Calculations on Ti4AuC3 (space group P63/mmc) with DFT (r2SCAN) yield an imaginary part of the interband dielectric function at 0.5 eV of 46, an imaginary part of the interband dielectric function at 0.75 eV of 53, an imaginary part of the interband dielectric function at 1 eV of 52, an imaginary part of the interband dielectric function at 1.25 eV of 32, an imaginary part of the interband dielectric function at 1.5 eV of 24 and an imaginary part of the interband dielectric function at 2 eV of 18.
With DFT (r2SCAN), we obtain for orthorhombic Zr2Rh2Zn (space group Immm) a L* value of 74, an a* of 3, a b* (CIELAB color) of 0.00 and a C* of 3.
With r2SCAN+U, we obtain for orthorhombic Ba7Mn8V2O10F23 (space group Cmmm) a mean net atomic charge of Ba from Bader analysis of 1.73 e, a mean net atomic charge of Mn from Bader analysis of 1.74 e, a mean net atomic charge of V from Bader analysis of 2.26 e, a mean net atomic charge of O from Bader analysis of -1.13 e and a mean net atomic charge of F from Bader analysis of -0.83 e.
Calculations on triclinic K3InO3 (space group P-1) with hybrid DFT (HSE06) yield a theoretical band gap of 3.40 eV.
Calculations on orthorhombic BeAsBr (space group Cmcm) with r2SCAN+rVV10 yield a magnitude of C_Q(As) of 221 MHz, a highest nuclear quadrupole resonance frequency of arsenic of 114 MHz, a main component V_zz of the EFG tensor at Br of -24.3 ×10²¹ V/m², a Br quadrupolar asymmetry parameter η_Q of 0.69, a magnitude of C_Q(Br) of 181 MHz and a highest nuclear quadrupole resonance frequency of bromine of 97.6 MHz.
Calculations on cubic AuRh2Se4 (space group Fd-3m) with DFT (r2SCAN) yield a mean net atomic charge of Au from Bader analysis of 0.07 e, a mean net atomic charge of Rh from Bader analysis of 0.33 e and a mean net atomic charge of Se from Bader analysis of -0.18 e.
Calculations on triclinic (NH4)4(HTeOF3)(HTeSO5F3)(SO4) (space group P1) with r2SCAN+rVV10 shifted to the HSE06 gap yield a refractive index at 589 nm at 35° to the c axis of 1.58, a n(589 nm) at 25° from the b axis of 1.62 and a refractive index n at 51° from [100] (λ = 589 nm) of 1.64.
Calculations on monoclinic LaH2I3 (space group C2/m) with r2SCAN+rVV10 yield a mean Bader atomic volume of lanthanum of 23.5 Å3, a mean Bader atomic volume of hydrogen of 10.8 Å3 and a mean Bader atomic volume of iodine of 55.4 Å3.
With DFT (r2SCAN), we obtain for TaV5Cr6 (space group Cmmm) a net magnetization of 0.37 μB per atom.
With DFT (r2SCAN), we obtain for PuAl3 (space group Pm-3m) an electronic DOS at the Fermi energy of 0.80 per eV per atom.
Calculations on orthorhombic CaZnAl2 (space group Cmcm) with DFT (r2SCAN) yield an E_f of -0.31 eV per atom.
With DFT (r2SCAN), we obtain for orthorhombic NdIr2B2 (space group Fddd) a main component V_zz of the EFG tensor at B of 1.22 ×10²¹ V/m², a B quadrupolar asymmetry parameter η_Q of 0.98, a magnitude of C_Q(B) of 1.20 MHz and a highest nuclear quadrupole resonance frequency of boron of 0.690 MHz.
Calculations on monoclinic Ag2In2TeS3 (space group C2) with r2SCAN+rVV10 yield a second-order elastic constant C44 of 17.6 GPa, a second-order elastic constant C55 of 12.4 GPa, a second-order elastic constant C66 of 20.7 GPa, a second-order elastic constant C15 of -6.9 GPa, a second-order elastic constant C25 of 0.1 GPa and a second-order elastic constant C35 of 4.8 GPa.
Calculations on Cu5Mn2(PO4)4(OH)2 (space group P-1) with r2SCAN+U yield a m_e* of 29.00 m_0.
With r2SCAN+rVV10, we obtain for orthorhombic Fr2LiAs (space group Cmcm) a distance between the nearest lithium and arsenic atoms of 2.47 Å and a distance between the nearest francium and lithium atoms of 3.82 Å.
With r2SCAN+rVV10, we obtain for Ba3Cu4Sb4 (space group C2/m) a second-order elastic constant C11 of 103 GPa, a second-order elastic constant C12 of 39.2 GPa, a second-order elastic constant C13 of 33.6 GPa, a second-order elastic constant C22 of 114 GPa, a second-order elastic constant C23 of 28.2 GPa and a second-order elastic constant C33 of 81.0 GPa.